First-principles data

band alignment in G0W0 (on r²SCAN's bands) gives SrNdGaO$_{4}$(100) (space group Pna2$_{1}$) (against: CdTe) (remark: 4f levels left out) a barrier for electrons from CdTe by G0W0 of 4.78 eV, a barrier for holes from CdTe by G0W0 of -0.41 eV and a limiting barrier from CdTe by G0W0 of -0.41 eV.